DFT results

| compound | space group | case | theory | distance from the W atom to its nearest neighbour, N (charge 0) [Å] | displacement of the W atom from the lattice site (charge 0) [Å] | distance from the W atom to its nearest neighbour, N (charge -1) [Å] | displacement of the W atom from the lattice site (charge -1) [Å] | distance from the W atom to its nearest neighbour, N (charge -3) [Å] | displacement of the W atom from the lattice site (charge -3) [Å] |
|---|---|---|---|---|---|---|---|---|---|
| Al7BN8 | Cm | W on B's site, an ordered alloy | HSE | 2.05 | 0.28 | 2.14 | 0.29 | 2.14 | 0.27 |